Computed values

The (001) surface plane of orthorhombic Mg5In6Ga (space group Immm, #71) (13.5 Å slab) was studied in MACE-MPA-0 (machine-learned potential), where its surface energy equals 0.50 J/m².

Within PET-MAD-S 1.6 (machine-learned potential), a substitutional Cd impurity at the Al site (next to 1 Al) in monoclinic Ca5Al4 (space group C2/m, #12) (1 out of 16) is found to have a ΔE_sub of -0.16 eV.

orthorhombic ordered YAs0.75Sb0.25 (space group Cmmm, #65) was studied in r2SCAN+SOC, where its DOS within ~0.4 eV of EF equals 0.100 states/eV per atom.

Within PET-MAD-S 1.6 (machine-learned potential), monoclinic Pd2Au (space group C2/c, #15) is found to have a formation enthalpy of -0.02 eV per atom.

orthorhombic BeCd2SeTe2 (space group Imm2, #44) was studied in DFT-r2SCAN, where its formation enthalpy equals -0.54 eV per atom.

Within DFT-HSE06, neutral antisite Sr on the Ba sublattice in rhombohedral Ba2SrUO6 (space group R-3, #148) (30-atom cell, μi = μi(pure element)) (remark: doubtful: it includes the strain energy of another functional's geometry) is found to have a ΔEf of 0.15 eV.

A substitutional Cl impurity at the Se site (next to 1 Ti and 2 Zr) in monoclinic ordered Zr0.5Ti0.5Se2 (space group P2/m, #10) (1 out of 16) was studied in rVV10, where its DOS within ~0.4 eV of EF equals 0.406 states/eV per atom.

Within vdW-DF2, the (10-10) surface plane of rhombohedral SrRh2Zn (space group R-3m, #166) (7.6 Å slab) is found to have a calculated band gap Eg of 0.00 eV.

The (11-20) surface of BaPtTe (space group P63/mmc) (9.2 Å film) was studied in HSE12, where its calculated lowest direct bandgap equals 0.493 eV.

Within DFT-r2SCAN, tetragonal La2AgAl7 (space group P4mm, #99) is found to have a DOS within ~0.4 eV of EF of 0.348 states/eV per atom.

Within mBEEF, Mg substituting for Nb in LiNbO2 (space group P63/mmc) (1 in 8) (remark: doubtful: the moment doesn't fit the electron count, so bands are partly filled on this k-mesh) is found to have a calculated energy gap between occupied and unoccupied states of 0.000 eV.

Within DFT-HSE06, a substitutional Cd impurity at the Al site in orthorhombic La4AlSn3 (space group Pmm2, #25) (1 out of 4) is found to have a DOS within ~0.4 eV of EF of 0.682 states/eV per atom.

Within PET-OMAD-S (machine-learned potential), the (010) surface plane of orthorhombic Rh3Zn2Al (space group Cmmm, #65) (6.3 Å slab) is found to have a surface energy of 2.10 J/m².

W substituting for Na (6-fold site) in Na2AuSn3 (space group P63/mmc) (1 in 8) was studied in DFT-PBEsol (remark: doubtful: the moment doesn't fit the electron count, so bands are partly filled on this k-mesh), where its cell spin magnetic moment equals 0.505 μB and its largest atomic spin magnetic moment equals 0.353 μB.

Within DFT-r2SCAN, the (100) surface plane of orthorhombic Au2Ag (space group Cmcm, #63) (6.1 Å slab) is found to have an average nearest-neighbor distance of 2.855 Å, a film thickness (nucleus to nucleus) of 4.123 Å and a shortest interatomic distance d_min of 2.844 Å.

Within DFT-r2SCAN, Hf substituting for Ba in tetragonal BaO2 (space group I4/mmm) (1 in 16) (remark: doubtful: the cells may differ in a second way, such as a distortion that only some of them made, so their differences needn't come from the stated change) is found to have a cell spin magnetic moment of 2 μB and a largest atomic spin magnetic moment of 0.664 μB.